Simulation summary

With SevenNet-0 (machine-learned potential), we obtain for rhombohedral ScAuTe₂ (space group R3̄m, No. 166) a volume of 33.3 Å³/atom. Calculations on orthorhombic TiNb₂Pt (space group Ama2, No. 40) with optB88-vdW yield a density of states within about 0.2 eV of the Fermi level of 0.742 states/eV per atom.